According to r²SCAN+rVV10, a 6-layer WSe$_{2}$ film with layer sequence AbA CaC AbA BcB CaC AbA (sites labeled bottom to top, uppercase for anions and lowercase for cations) (remark: not checked against measurements) has a share of the valence band maximum on layer 6 from the bottom of 16 %, a conduction band minimum relative to the vacuum above (at 0.56 of the way from Γ to K) of -3.963 eV, a share of the conduction band minimum on layer 1 from the bottom of 13 %, a share of the conduction band minimum on layer 2 from the bottom of 38 %, a share of the conduction band minimum on layer 3 from the bottom of 31 % and a share of the conduction band minimum on layer 4 from the bottom of 14 %.